- tetragonal Nb<sub>5</sub>Te<sub>4</sub> (space group I4/m, tetragonal), rhodium-for-niobium substitution (12-fold site), 1/15 substitution: r2SCAN (remark: doubtful: the cells may differ in a second way, such as a distortion that only some of them made, so their differences needn't come from the stated change) lattice parameter a 10.34 Å, lattice constant c 4.020 Å, ⟨d<sub>NN</sub>⟩ (dopant site, 12-fold coordination) 2.885 Å, relative change in volume per atom 7.603 %